Formula & Symmetry & Method & Spectral extent of optical hyperbolicity [eV] & Mean imaginary dielectric constant ε₂ due to interband transitions at wavelengths of 800 to 2500 nm \\
\hline
tetragonal LaMg$_{2}$Ag$_{4}$ & I4/mmm & DFT (r2SCAN) & 0.00 & 35 \\
Y6P3Se2S & C2/m & DFT (r2SCAN) & 0.00 & 3.6 \\
hexagonal Au$_{5}$Zn$_{3}$In & P6$_{3}$/mcm & DFT (r2SCAN) & 0.00 & 59 \\
tetragonal LaPd$_{2}$Ge$_{2}$ & P4/nmm & DFT (r2SCAN) & 0.00 & 34 \\
orthorhombic Ti$_{3}$SbN & Cmcm & DFT (r2SCAN) & 0.00 & 41 \\
rhombohedral Sr$_{2}$LaCu$_{9}$ & R$\bar{3}$m & DFT (r2SCAN) & 0.00 & 46 \\
orthorhombic La$_{3}$YAu$_{2}$ & Pmc2$_{1}$ & DFT (r2SCAN) & 0.00 & 37 \\
La2PdAl & P4/mmm & DFT (r2SCAN) & 0.00 & 34 \\
tetragonal Sc$_{2}$Pt$_{2}$Au & P4/mbm & DFT (r2SCAN) & 0.00 & 38 \\
tetragonal Ni$_{2}$PtSi & P4/mmm & DFT (r2SCAN) & 0.00 & 35 \\
Ni2CuGa & Pmmn & DFT (r2SCAN) & 0.00 & 22 \\
orthorhombic ZrTaCo & Fddd & DFT (r2SCAN) & 0.00 & 66 \\
tetragonal MgNiZn & I4mm & DFT (r2SCAN) & 0.00 & 24 \\
tetragonal TiPdCd & P4/nmm & DFT (r2SCAN) & 0.00 & 36 \\
tetragonal Sr$_{2}$RhPt$_{3}$Zn$_{4}$ & P$\bar{4}$m2 & DFT (r2SCAN) & 0.00 & 34 \\
Ba3Au3In8 & Immm & DFT (r2SCAN) & 0.00 & 40 \\
hexagonal Y$_{3}$Mg$_{3}$Rh$_{2}$Al & P$\bar{6}$2m & DFT (r2SCAN) & 0.00 & 38 \\
Mg3Pd2AuGa3 & P-62m & DFT (r2SCAN) & 0.00 & 51 \\
hexagonal Sr$_{2}$Pd$_{3}$Ga & P6$_{3}$/mmc & DFT (r2SCAN) & 0.00 & 30 \\
trigonal BaSr$_{3}$Cu$_{4}$ & P3m1 & r2SCAN+rVV10 & 0.00 & 31 \\
Zr4Zn2S & C2/m & DFT (r2SCAN) & 0.00 & 30 \\
Nb6W5Al & Immm & DFT (r2SCAN) & 0.00 & 55 \\
Ni2InSn & Pmmn & DFT (r2SCAN) & 0.00 & 23 \\
CaIn2Bi3 & C2/c & r2SCAN+rVV10 & 0.00 & 75 \\